{"formula": "the aqueous oxidation of the Si-Ge bond of SiHF2-GeH3 (a cluster model of SiGe) by peracetic acid", "case": "3 further explicit waters, etchant at 1 mol/L, multistep oxidation", "xc": "ωB97M-V/C-PCM//B3LYP-D4", "remark": "this method missed its lab check; the change with temperature is unreliable; ωB97M-V's barriers for Ge and SiGe are far above those from measured etch rates", "base-10 logarithm of the per-bond Eyring rate in s⁻¹ at 80 °C and an etchant concentration of 1 mol L⁻¹": 2.4}
{"formula": "reaction in which aqueous F⁻ cleaves the Si-Cl bond of Si(OH)₃-Cl", "case": "with 3 extra explicit water molecules and 1 M etchant, via an associative route", "xc": "r2SCAN-D4/SMD//B3LYP-D4", "remark": "this method missed its lab check; the change with temperature is unreliable", "base-10 logarithm of the per-bond Eyring rate in s⁻¹ at 80 °C and an etchant concentration of 1 mol L⁻¹": 8.1}
{"formula": "Ge–H bond oxidation in GeH(GeH₃)(OH)-H (germanium cluster model) by aqueous peracetic acid (PAA)", "case": "etchant conc. 1 M, single-step oxidation, 3 added explicit H₂O", "xc": "LC-ωPBE-D3(BJ)/SMD//B3LYP-D4", "remark": "this method missed its lab check; the change with temperature is unreliable; B3LYP-D4 and ωB97M-V disagree, so the saddle may be misplaced; ωB97M-V's barriers for Ge and SiGe are far above those from measured etch rates", "base-10 logarithm of the per-bond Eyring rate in s⁻¹ at 80 °C and an etchant concentration of 1 mol L⁻¹": -9.8}
{"formula": "aqueous cleavage of the Si-O bond of Si(OSi(OH)3)F2-OSi(OH)3 (a cluster model of SiO2) by water", "case": "extra explicit H2O: 3, medium: pure water, mechanism: associative", "xc": "LC-ωPBE-D3(BJ)/SMD//B3LYP-D4", "remark": "this method missed its lab check; the change with temperature is unreliable", "log10 of the per-bond transition state theory rate in s⁻¹ at 80 °C in pure H2O": 5.8, "log10 of the per-bond transition state theory rate in s⁻¹ at 160 °C in pure H2O": 5.4}
{"formula": "aqueous oxidation of the Si-H bond of Si(OSiH3)(SiH3)2-H (a cluster model of silicon's native oxide) by HO2⁻", "case": "3 additional explicit water molecules, 1 M etchant, stepwise oxidation", "xc": "ωB97M-V/C-PCM//B3LYP-D4", "remark": "this method missed its lab check; the change with temperature is unreliable; probably too high, as this functional overestimates saddles with a long O-O bond", "base-10 logarithm of the per-bond Eyring rate in s⁻¹ at 80 °C and an etchant concentration of 1 mol L⁻¹": 3.9}
{"formula": "cleavage of the Ti–O bond by HCl in water for the Ti(OH)₃-OTi(OH)₃ cluster model of TiO₂", "case": "3 more waters included explicitly, 1 mol dm⁻³ etchant with its components already associated, metal first takes up the new ligand", "xc": "PBE0-D3(BJ)/SMD//B3LYP-D4", "remark": "this method missed its lab check; the change with temperature is unreliable; the metal has fewer neighbors than in many solids, so may react far more easily than its film; the metal may hold too few waters; ωB97M-V's barriers on metals are below measured ones; forms with a further bridge, which can be much lower, were left out", "log10 of the reaction rate per bond in 1/s from the Eyring equation at 80 °C with the preassociated etchant complex at 1 M": 5.2}
{"formula": "aqueous cleavage of the Si-P bond of SiH2(OH)-PH2 (a cluster model of phosphorus-doped silicon) by HF2⁻", "case": "with 3 extra explicit water molecules and 1 M etchant, via an associative route", "xc": "PBE0-D3(BJ)/SMD//B3LYP-D4", "remark": "this method missed its lab check; the change with temperature is unreliable; rough, as its top isn't a saddle", "base-10 logarithm of the per-bond Eyring rate in s⁻¹ at 80 °C and an etchant concentration of 1 mol L⁻¹": 4.4}
{"formula": "the aqueous cleavage of the Si-N bond of Si(NH2)3-NH2 (a cluster model of silicon nitride) by H3PO4", "case": "3 further explicit waters, etchant at 1 mol/L, associative path", "xc": "DLPNO-CCSD(T)/CBS//B3LYP-D4 plus ωB97M-V/SMD solvation", "remark": "this method missed its lab check; the change with temperature is unreliable; ωB97M-V's Si-N barriers are far below those from measured etch rates", "base-10 logarithm of the per-bond Eyring rate in s⁻¹ at 80 °C and an etchant concentration of 1 mol L⁻¹": 6.0, "base-10 logarithm of the per-bond Eyring rate in s⁻¹ at 160 °C and an etchant concentration of 1 mol L⁻¹": 7.3}
{"formula": "aqueous reaction Si(OH)₃-NH₂ + OH⁻ (Si–N scission, SiN_x cluster model)", "case": "with 4 extra explicit water molecules and 1 M etchant, via an associative route", "xc": "PBE0-D3(BJ)/SMD//B3LYP-D4", "remark": "this method missed its lab check; the change with temperature is unreliable; ωB97M-V's Si-N barriers are far below those from measured etch rates", "base-10 logarithm of the per-bond Eyring rate in s⁻¹ at 80 °C and an etchant concentration of 1 mol L⁻¹": 4.7}
{"formula": "aqueous cleavage of the Ge-Ge bond of GeH2(GeH3)-GeH3 (a cluster model of germanium) by acid hydrolysis with H3O⁺", "case": "3 more waters included explicitly, 1 mol dm⁻³ etchant, proceeds directly with no adduct", "xc": "PBE0-D3(BJ)/SMD//B3LYP-D4", "remark": "this method missed its lab check; the change with temperature is unreliable; ωB97M-V's barriers for Ge and SiGe are far above those from measured etch rates", "base-10 logarithm of the per-bond Eyring rate in s⁻¹ at 80 °C and an etchant concentration of 1 mol L⁻¹": -16.8, "base-10 logarithm of the per-bond Eyring rate in s⁻¹ at 160 °C and an etchant concentration of 1 mol L⁻¹": -13.0}
{"formula": "breaking of the Si-N bond in a cluster model of SiCN, Si(OH)₃-NHSi(CH₃)₃, on reaction with HF₂⁻ in the aqueous phase", "case": "with 3 extra explicit water molecules and 1 M etchant, via an associative route", "xc": "PBE0-D3(BJ)/SMD//B3LYP-D4", "remark": "this method missed its lab check; the change with temperature is unreliable; ωB97M-V's Si-N barriers are far below those from measured etch rates", "base-10 logarithm of the per-bond Eyring rate in s⁻¹ at 80 °C and an etchant concentration of 1 mol L⁻¹": 3.9}
{"formula": "breaking of the Si-O bond in a cluster model of SiO₂, Si(OH)₂F-OSi(OH)₃, on reaction with OH⁻ in the aqueous phase", "case": "with 3 extra explicit water molecules and 1 M etchant, via an associative route", "xc": "r2SCAN-D4/SMD//B3LYP-D4", "remark": "this method missed its lab check; the change with temperature is unreliable", "base-10 logarithm of the per-bond Eyring rate in s⁻¹ at 80 °C and an etchant concentration of 1 mol L⁻¹": 6.6}
{"formula": "combined attack of H₃PO₄(aq) and H₃O⁺(aq) that cleaves the Si–N bond in silicon nitride modeled as the cluster Si(NH₂)₂(OH)-NHSiH₃", "case": "with 3 extra water molecules treated explicitly, 1 mol L⁻¹ preassembled etchant, via an associative pathway", "xc": "PBE0-D3(BJ)/SMD//B3LYP-D4", "remark": "this method missed its lab check; the change with temperature is unreliable; probably overstates the barrier, as another protonated group would leave first; ωB97M-V's Si-N barriers are far below those from measured etch rates", "log10 of the reaction rate per bond in 1/s from the Eyring equation at 80 °C with the preassociated etchant complex at 1 M": 5.6, "log10 of the reaction rate per bond in 1/s from the Eyring equation at 160 °C with the preassociated etchant complex at 1 M": 7.2}
{"formula": "aqueous-phase Si–C scission by OH⁻ in the Si(OH)₃-CH₂SiH₃ cluster model of SiC or SiCO", "case": "no further explicit waters, etchant at 1 mol/L, associative path", "xc": "r2SCAN-D4/SMD//B3LYP-D4", "remark": "this method missed its lab check; the change with temperature is unreliable; with so few waters the separated reactants lie too high, so the etchant seems too reactive", "base-10 logarithm of the per-bond Eyring rate in s⁻¹ at 80 °C and an etchant concentration of 1 mol L⁻¹": 0.7}
{"formula": "aqueous cleavage of the Sn-O bond of Sn(OH)3-OZn(OH)(H2O)2 (a cluster model of an oxide of In, Ga, Zn or Sn, such as IGZO or ITO) by HF2⁻", "case": "3 extra explicit H2O, [etchant] = 1 M, incoming ligand coordinates to the metal first", "xc": "r2SCAN-D4/SMD//B3LYP-D4", "remark": "this method missed its lab check; the change with temperature is unreliable; the metal has fewer neighbors than in many solids, so may react far more easily than its film; the metal may hold too few waters; ωB97M-V's barriers on metals are below measured ones; forms with a further bridge, which can be much lower, were left out", "base-10 logarithm of the per-bond Eyring rate in s⁻¹ at 80 °C and an etchant concentration of 1 mol L⁻¹": 3.2}
{"formula": "the aqueous cleavage of the B-O bond of [B(OH)3-OSiH3]⁻ (a cluster model of borosilicate glass) by water", "case": "3 further explicit waters, in pure water, dissociative path", "xc": "ωB97M-V/C-PCM//B3LYP-D4", "remark": "this method missed its lab check; the change with temperature is unreliable", "log10 of the per-bond transition state theory rate in s⁻¹ at 80 °C in pure H2O": 6.9, "log10 of the per-bond transition state theory rate in s⁻¹ at 160 °C in pure H2O": 6.5}